Simulation summary

amorphous InGaZnO4 with 6.9 OH groups/nm², Ga atom (in C2H6GaO; bonded to C and O, and to 2 O of the surface) of the adsorbed product of the step O-GaEt2* + H2O → O-GaEt(OH)* + C2H6 (earlier: GaEt3 binds at O-H and loses Et as C2H6), surface coverage 0.86 nm⁻²
functional: PBEsol ΔSCF on r2SCAN+rVV10 geometries
remark: not checked against measurements; one small patch, and a learned potential made the glass; the surface is metastable, as it has a lower form; the product may have lower forms
core-level Ga 2p3/2 binding-energy shift (relative to Ga bonded to 3 C in gaseous GaEt3): -0.51 eV